DFT results

h-BN, Be–vacancy complex (Be(B)–V(N)), at the measured lattice, charge +1, spin 1/2, about Cs symmetry, nucleus: Be with 3 N at 1.56 to 1.92 Å, part of the defect, 3.0 Å from the atom with the most spin; PBEsol on HSE06 geometries (remark: this charge is never the stable one); isotropic part of the beryllium-9 hyperfine coupling tensor: 0.13 MHz; axial hyperfine constant (A∥ − a_iso)/2 of the ⁹Be nucleus: -0.79 MHz; Voronoi atomic spin population ρ: 0.059 electrons
4H-SiC (P63mc), Be on Si's site next to P on Si's site, 4H polytype, charge 0, spin 1/2, on the hexagonal site of Si and the quasi-cubic site of Si, about C1 symmetry, nucleus: Be with 3 C at 1.81 to 1.87 Å, part of the defect, 2.28 Å from the atom with the most spin; hybrid DFT (HSE06); isotropic part of the beryllium-9 hyperfine coupling tensor: 3.05 MHz; axial hyperfine constant (A∥ − a_iso)/2 of the ⁹Be nucleus: -1.51 MHz; e²qQ/h (⁹Be): 1.65 MHz; quadrupole asymmetry parameter: 0.21; Voronoi atomic spin population ρ: 0.058 electrons; integrated s spin density inside the atomic PAW sphere: -0.002 electrons